{"compound": "ScTi2N2", "space_group": "P-3m1", "method": "r2SCAN", "density [g/cm³]": 4.64, "energy above competing phases [meV/atom]": 115, "cohesive energy [eV/atom]": 6.23, "states at Fermi level [per eV per atom]": 0.53}
{"compound": "Ni7TiO16", "space_group": "P-3m1, no. 164", "method": "r2SCAN+U+rVV10", "density [g/cm³]": 5.01, "energy above competing phases [meV/atom]": 199}
{"compound": "Y2SbS", "space_group": "Pnma, no. 62", "method": "r2SCAN", "density [g/cm³]": 5.24, "energy above competing phases [meV/atom]": 14, "cohesive energy [eV/atom]": 5.25, "states at Fermi level [per eV per atom]": 0.34}
{"compound": "La6MoO12", "space_group": "R-3, no. 148", "method": "r2SCAN", "density [g/cm³]": 6.13, "energy above competing phases [meV/atom]": 8, "cohesive energy [eV/atom]": 6.77}
{"compound": "Ag23Cu(PO4)8", "space_group": "I-4, no. 82", "method": "HSEsol", "density [g/cm³]": 6.51, "energy above competing phases [meV/atom]": 25}
{"compound": "MAX-phase Zr2InN", "method": "r2SCAN+rVV10", "density [g/cm³]": 7.46, "energy above competing phases [meV/atom]": -15, "cohesive energy [eV/atom]": 6.12, "states at Fermi level [per eV per atom]": 0.40, "experiment": "density = 7.53 g/cm³ (hexagonal, X-ray density)"}
{"compound": "C6H7NBrCl", "space_group": "Pca21, no. 29", "method": "r2SCAN+rVV10", "density [g/cm³]": 1.94, "energy above competing phases [meV/atom]": 172, "cohesive energy [eV/atom]": 4.56}
{"compound": "Li2CdSn", "space_group": "Fm-3m", "method": "r2SCAN+rVV10", "density [g/cm³]": 5.56, "energy above competing phases [meV/atom]": 37, "cohesive energy [eV/atom]": 2.34, "states at Fermi level [per eV per atom]": 0.29}
{"compound": "manganese tetraboride (MnB4)", "space_group": "P21/c, no. 14", "system": "no spin", "method": "r2SCAN", "density [g/cm³]": 4.56, "cohesive energy [eV/atom]": 5.82, "states at Fermi level [per eV per atom]": 0.018, "experiment": "MnB4 (monoclinic): density = 4.45 g/cm³ (theoretical density from lattice)"}
{"compound": "Os2Ge", "space_group": "Pnma", "method": "r2SCAN", "density [g/cm³]": 17.79, "energy above competing phases [meV/atom]": 357, "cohesive energy [eV/atom]": 6.38, "states at Fermi level [per eV per atom]": 0.58}
{"compound": "Sr2Ca2Bi2S", "space_group": "I4/mmm, no. 139", "method": "r2SCAN+rVV10", "density [g/cm³]": 5.00, "energy above competing phases [meV/atom]": -4, "cohesive energy [eV/atom]": 3.85}
{"compound": "Li4Ni3V2Sb3O16", "space_group": "Cm, no. 8", "method": "r2SCAN+U", "density [g/cm³]": 5.11, "energy above competing phases [meV/atom]": 71}
{"compound": "VNi6Al", "space_group": "Fm-3m, no. 225", "method": "r2SCAN+rVV10", "density [g/cm³]": 8.30, "energy above competing phases [meV/atom]": 32, "cohesive energy [eV/atom]": 5.07, "states at Fermi level [per eV per atom]": 0.37}
{"compound": "Sb2TeSe2", "space_group": "R3m, no. 160", "method": "r2SCAN+rVV10", "density [g/cm³]": 6.03, "energy above competing phases [meV/atom]": 10, "cohesive energy [eV/atom]": 2.91}
{"compound": "CdHf(BO3)2", "space_group": "R-3, no. 148", "method": "r2SCAN", "density [g/cm³]": 6.24, "energy above competing phases [meV/atom]": -14, "cohesive energy [eV/atom]": 6.42}
{"compound": "Sc4SeS4", "space_group": "C2/m, no. 12", "method": "r2SCAN", "density [g/cm³]": 3.52, "energy above competing phases [meV/atom]": 43, "cohesive energy [eV/atom]": 5.51, "states at Fermi level [per eV per atom]": 0.44}